Calculated properties

Mo(NH2)I4* dissociation to Mo(NH)I4* and H* on the Mo/N termination of β-Mo2N(001) was studied in harmonic transition-state theory on optB88-vdW//rev-vdW-DF2 (remark: the same calculation in rev-vdW-DF2 missed its lab check on barriers; a pose with a barely broken bond is lower; close to its periodic image, so may depend on the cell's size), where its log10 kb (s⁻¹ per site, unit coverages) at 300 °C equals 3.6.

B on In's site in zinc-blende InP (space group F-43m) (charge 0, Td symmetry) was studied in r2SCAN, where its B–P separation averaged over 4 neighbours of the defect's boron atom (64-site supercell, single-k-point sampling) equals 2.103 Å and its net spin magnetic moment equals 0 Bohr magnetons.

interstitial H in a non-crystalline In-Ga-Zn mixed oxide (In:Ga:Zn = 1:3:2 by moles of metal) (168-atom sample no. 5) was studied in r2SCAN + transition-state theory (remark: a learned potential made the glass; not checked against measurements), where its ratio of proton to deuteron diffusivity at 100 °C equals 1.8, its ratio of proton to deuteron diffusivity at 200 °C equals 1.8, its ratio of proton to deuteron diffusivity at 300 °C equals 1.8 and its ratio of proton to deuteron diffusivity at 400 °C equals 1.7.

Within PBE0-D3(BJ)/SMD//B3LYP-D4 with no outer waters, the aqueous conversion of [Co(C6H5O7)(H2O)3]⁻ (octahedral, quartet, ligand bound by 1 alcohol OH and 2 carboxyl O, protonated at coordinated alcohol O) to [Co(C6H5O7)(H2O)2]⁻ (trigonal bipyramidal, quartet, ligand bound by 1 alcohol OH and 2 carboxyl O, protonated at coordinated alcohol O) (balanced by liquid water; ligand, in any protonation state: citrate) (remark: not checked against measurements) is found to have a standard Gibbs free energy change at 25 °C of 13.3 kJ/mol.

tetragonal (P42/nmc) Hf0.5Zr0.5O2 with In on 18.8% of the cation sites and compensating vacancies on 4.69% of the O sites (stress-free, one quasi-random Hf13Zr13In6O61 cell) was studied in r2SCAN (remark: not checked against measurements; the tetragonal cell is distorted, and is tetragonal only on average; nearer to cubic than to tetragonal), where its ⟨ε∞⟩ equals 4.79.

Within rev-vdW-DF2//r2SCAN+rVV10, H2 adsorbed on methylated amorphous SiO2 (a model of SiOCH), with 2.8 Si-CH3 and 1.4 OH per nm², carrying the product of O-H* + RuCpEt(CO)2 → O-RuEt(CO)2* + CpH (1.45 nm² cell) (remark: not checked against measurements; one patch of a glass that a learned potential made; the adsorbed molecule has a nearly broken bond; the slab may have a lower form) is found to have a molecular adsorption energy (negative if bound) of 0.06 eV.

Slip by 1/2[1-10] on (111) in GaP (space group F-43m) (in the shuffle set, with 10×10²⁰ free electrons per cm³) was studied in PBEsol on r2SCAN geometries (remark: not checked against measurements), where its γus (normal relaxation only) equals 1061 mJ/m².

Within r2SCAN, an O atom (bonded to 3 In and 1 Zn; 3.62 Å from the defect) at an O vacancy (charge +2; the missing O was bonded to 1 In, 1 Ga and 1 Zn; nearest metals Ga at 2.1 Å, Zn at 2.1 Å, In at 2.3 Å, In at 3.7 Å and In at 3.8 Å) in amorphous mixed oxide of indium, gallium and zinc in the atomic proportions 2:1:1 (remark: not checked against measurements; a learned potential made the glass; without the cell's charged background, about 0.2 eV higher per unit of positive charge; with the core hole its sign may differ) is found to have an initial-state O 1s core-level binding energy shift relative to the O average in the defect-free film of 0.64 eV and an initial-state O 1s core-level shift (CLS) from the same atom's binding energy in the pristine structure of 0.12 eV.

An H atom (neighbours Zn at 1.79 Å (which has 5 O), Zn at 1.82 Å (3 O); nearest O at 2.31 and 2.51 Å) at interstitial H (charge 0; as H on metal; nearest metals Zn at 1.8 Å, Zn at 1.8 Å, Zn at 2.8 Å, Ga at 3.1 Å and Ga at 3.1 Å) in low-density amorphous InGaZnO4 (5.53 g/cm³) was studied in HSE06 on r2SCAN geometries (remark: a learned potential made the glass; the structure isn't a minimum in HSE06; this form is never the stable one in HSE06), where its A_iso(¹H) equals 782 MHz, its principal ¹H hyperfine coupling constant of least magnitude equals 780 MHz, its A_mid(¹H) (hyperfine principal value of intermediate magnitude) equals 781 MHz and its strongest principal hyperfine coupling to the hydrogen-1 nucleus equals 785 MHz.

the gas-phase dissociation GeH2(AsH3) → GeH(AsH3) + H was studied in B2GP-PLYP-D3(BJ)//ωB97X-D3(BJ) (remark: not checked against measurements), where its 0 K bond dissociation energy equals 2.86 eV.

Within PBEsol, hcp Ru (33-62)[1-100] symmetric tilt grain boundary (remark: the same calculation in r2SCAN missed its lab check) is found to have a grain boundary energy per unit area of 2.047 J m⁻².

F absorbed interstitially just under the Si-terminated (111) surface of TiSi2 (C54) (axes a < b < c, the most weakly bound atom of an adsorbed layer of 10.3 F atoms/nm² (7 per cell), with the others left on the surface, most stable site up to 2.15 Å deep) was studied in rev-vdW-DF2 (remark: the clean surface is partly reconstructed; the layer reconstructs the surface, and other reconstructions may be lower), where its smallest of the three fluorine vibration frequencies in the rigid-lattice approximation equals 236 1/cm, its middle of the three vibrational frequencies of F (host atoms fixed) equals 290 1/cm and its ν_max(F) (highest of 3 modes, fixed host) equals 403 1/cm.

Within HSE06, one F atom replacing one O atom in amorphous In-Zn oxide (In:Zn atomic ratio 1:2) (at an O site originally bonded to Zn at 1.95 Å, Zn at 2.03 Å, In at 2.12 Å, In at 2.51 Å) (remark: a learned potential made the glass; not checked against measurements; one site in one model) is found to have an Ec − ε(1+/1−) of -0.97 eV.

scission of CO2* into CO* and O* on the (011) face of IrSi terminated by Si (axes b < a < c) was studied in r2SCAN+rVV10//rev-vdW-DF2 (remark: the same calculation in rev-vdW-DF2 missed its lab check), where its Ea from the adsorbed reactant equals 0.72 eV and its saddle-point energy with respect to the gaseous reactant equals -0.51 eV.

Pt2CuAl (space group P4/mmm) (r2SCAN structure) was studied in r2SCAN, where its product of bulk resistivity and electron mean free path for current along a, with constant mean free path equals 23.9 ×10⁻¹⁶ Ω m², its ρλ along the c axis at constant λ equals 15.3 ×10⁻¹⁶ Ω m² and its ratio λ/⟨σ⟩ of mean free path to direction-averaged conductivity (constant λ) equals 20.1 ×10⁻¹⁶ Ω m².

the gas-phase dissociation c-C4H2F6⁻ (much stretched) → C4H2F5 (SMILES F[C]1CC(F)(F)C1(F)F) + F⁻ (parent molecule: 1,1,2,2,3,3-hexafluorocyclobutane) was studied in ωB97M-V//ωB97X-D3(BJ) (remark: not checked against measurements; the ion is at best metastable), where its D(0 K) equals 1.44 eV.

Within DD-r2SCAN, interstitial Ti in diamond cubic Si (space group Fd-3m) (in its lowest form at each charge) is found to have a P_min (q = 0), lowest principal value of the elastic dipole tensor Pij (P > 0 for expansion) of 3.4 eV, an intermediate eigenvalue of the elastic dipole tensor in charge state 0 (positive for lattice expansion) of 3.7 eV and a largest eigenvalue of the defect force-dipole tensor at charge 0 (positive when the defect expands the lattice) of 3.7 eV.

Within r2SCAN+rVV10, W_3 cluster on the clean Ta-terminated θ-TaN(0001) surface (lowest form found, unreacted with the surface) (remark: this method missed its lab check; the program warned about an electronic state; the slab's magnetism may be an artefact) is found to have a binding energy per atom relative to isolated adatoms (positive = bound) of 0.50 eV, a reaction energy for cluster(N) → cluster(N−1) + isolated adatom, all adsorbed of 0.66 eV, a formation energy per atom with respect to bulk metal of 1.37 eV and a binding energy per atom relative to free atoms (positive = bound) of 6.98 eV.

Ge_Si in sinoite (disilicon dinitride oxide) was studied in DD-RSH-CAM (remark: a charge may not be stable; the carriers may be the host's own; the host's gap may be too wide), where its ε(2−/4−) − Ev equals 7.99 eV and its Ec − ε(2−/4−) equals 0.12 eV.

the gas-phase dissociative ionization e⁻ + SnH2I → SnH2⁺ (as loosely held pieces) + I + 2 e⁻ was studied in B2GP-PLYP-D3(BJ)//ωB97X-D3(BJ) (remark: not checked against measurements), where its Eth (thermochemical, 0 K) equals 9.37 eV.

Within r2SCAN with semicore states, an In atom (bonded to 6 O at 2.10 to 2.31 Å) in amorphous mixed oxide of indium, gallium and zinc in the atomic proportions 3:1:1 (defect-free, quenched sample 1) (remark: such values missed their lab check, which had only other elements; a learned potential made the glass; the sign means little, as η is near 1) is found to have a ¹¹⁵In quadrupolar coupling constant C_Q of -168 MHz.

Within r2SCAN+rVV10, polar Pca2₁ ZrO2 with cation-site fractions of 6.25% La and 6.25% Nb (stress-free, one quasi-random Zr28La2Nb2O64 cell) is found to have a cell volume normalized per cation site of 34.51 Å³ and a mean anion polar displacement (fluorite reference) of 0.279 Å.

Within r2SCAN, the Mn atom at the Cu/Ta2N coincidence interface with Cu(111) parallel to Ta-terminated trigonal Ta2N(0001) (one solute atom per 0.72 nm², matched at 13:9 surface cells, rotated by 13.9°, Ta2N strained by -1.2% and -1.2%) (remark: this method missed its lab check; an idealized interface, with no sites tried inside the Ta2N; the conductor would break within itself first) is found to have an effect of solute on work of separation, per solute atom, Rice-Wang (positive = cohesion-enhancing, negative = embrittling), Cu-side fracture surface carrying the solute of -0.02 eV and a ΔW_sep per unit area, solute staying with the Cu slab on separation of 0.00 J m⁻².

Within HSE06 on r2SCAN geometries, an O atom (bonded to 1 In and 2 Ga; 2.03 Å from the defect) at interstitial H (charge +1; as a hydroxyl; nearest metals Ga at 2.4 Å, Zn at 2.6 Å, In at 2.7 Å, Ga at 2.8 Å and In at 2.9 Å) in amorphous mixed oxide of indium, gallium and zinc in the atomic proportions 2:2:1 (remark: such values missed their lab check; a learned potential made the glass) is found to have a C_Q(¹⁷O) of -5.08 MHz.

Within r2SCAN-D4/SMD//B3LYP-D4, the aqueous cleavage of the B-O bond of [B(OH)2(OOH)-OH]⁻ by H2O2 (keeping its O-O bond) (3 further explicit waters, etchant at 1 mol/L, dissociative path) (remark: this method missed its lab check) is found to have a free energy of the pre-reaction complex with respect to the isolated reactants at 25 °C of -2.3 kJ/mol, a Gibbs energy of the first transition state relative to the separated reactants (B-O breaks and H transfer, 25 °C) of 45.3 kJ/mol, a free energy of the bond-cleaved intermediate (no replacement group bound) with respect to the isolated reactants at 25 °C of 15.2 kJ/mol, a free energy of the second transition state (formation of the B–O bond) relative to the isolated reactants at 25 °C of 39.0 kJ/mol and a relative Gibbs energy of the post-reaction complex (25 °C, separated reactants as zero) of -6.1 kJ/mol.

Within r2SCAN, the (20-25) TB in WC (WC type) (remark: not checked against measurements; a lower structure may exist) is found to have a work of separation W_sep to relaxed, clean crystal surfaces of 6.85 J m⁻².

Fe_Si in GeSi3 (space group P-4m2) (an ordered alloy, on the 2g site with 2 Si + 2 Ge neighbours at a mean 2.38 Å) was studied in HSE06 (remark: this method missed its lab check on levels), where its no-phonon line energy for electron trapping by the defect in charge state 0 equals 0.57 eV, its lattice reorganization energy λ (e⁻ capture, initial q = 0) equals 0.09 eV, its average vibrational quantum for electron capture by a centre of charge 0 equals 38 meV, its lower bound to the Huang-Rhys S factor for electron capture at a centre in charge state 0 equals 2.5, its configuration-coordinate crossing-point barrier for electron capture by the 0 charge state equals 0.62 eV and its luminescence band maximum for radiative capture of an electron by the defect with charge 0 equals 0.48 eV.

the gas-phase ion-pair formation e⁻ + SnMeF3 → SnF3⁻ + CH3⁺ + e⁻ was studied in CCSD(T)//ωB97X-D3(BJ) (remark: not checked against measurements), where its Eth (thermochemical, 0 K) equals 8.76 eV.

B_i in zinc blende SiGe (space group F-43m) (an ordered alloy, net spin 0 μB at charge +1 and 1 μB at charge 0, in a metastable form at charge 0) was studied in HSE06 (remark: one charge is never the lowest (negative U)), where its configuration-coordinate difference ΔQ between the q = +1 and q = 0 equilibrium geometries equals 1.90 amu^½ Å and its largest atom displacement on changing charge state, +1/0 equals 0.23 Å.

Within HISS, a regular Si atom (as a self-trapping site) near the interface of monoclinic HfO2(001) on amorphous SiO2 (0.6 Å into the amorphous SiO2 from interface 1, at a site bonded to 4 O) (remark: one site in one model; the carrier is trapped on other atoms nearby; the same calculation in HSE06 missed its lab check) is found to have a disproportionation energy U_eff for 2 D^q → D^(q+1) + D^(q−1), q = +1 of -0.51 eV and a disproportionation energy U_eff for 2 D^q → D^(q+1) + D^(q−1), q = 0 of 5.04 eV.

The reaction MoCl5 → MoCl4* + Cl* at a full inhibitor layer of 3-hexyne (bound by hexyne → C6H9* + ½ H2; 3.4 per nm²) on bare Co(0001) slab (1.47 nm² cell, gas at 10 Pa) was studied in transition-state theory on rev-vdW-DF2//r2SCAN+rVV10 (remark: not checked against measurements; a product has no bond to the surface, and might desorb; each molecule is taken to wait as the bound ion; from a constrained structure, not a true saddle; the adsorbed precursor is ionized, so this holds only at about one per cell; the product can fall back, so it assumes a further step that takes 1 s; with estimated vibrations), where its lg(r_net / s⁻¹) per site, competing pathways excluded, T = 250 °C equals -1.5, its lg(r_net / s⁻¹) per site, competing pathways excluded, T = 400 °C equals -4.3 and its lg(r_net / s⁻¹) per site, competing pathways excluded, T = 550 °C equals -6.1.

the aqueous cleavage of the Si-Ge bond of Si(SiH3)2(OH)-GeH3 (a cluster model of SiGe) by HF (3 further explicit waters, etchant at 1 mol/L, associative path) was studied in LC-ωPBE-D3(BJ)/SMD//B3LYP-D4 (remark: this method missed its lab check; ωB97M-V's barriers for Ge and SiGe are far above those from measured etch rates), where its ΔG‡ at 25 °C (maximum rise in G from the reactants or any prior minimum) equals 93.3 kJ/mol and its log10 of the per-bond transition state theory rate in s⁻¹ at 25 °C in 1 M etchant equals -3.5.